Compound & Space group & Method & N_4p(E$_F$) of Se in states/(eV·Se atom) \\
\hline
monoclinic La$_4$SnSbSe$_2$ & P2/m & r2SCAN+rVV10 & 0.046 \\